Computed values

According to HSE, Br4K2Pb in C2/m, no. 12 has a calculated band gap of 3.75 eV. According to rVV10, BeZnI3Br in P1 has a calculated band gap of 2.88 eV.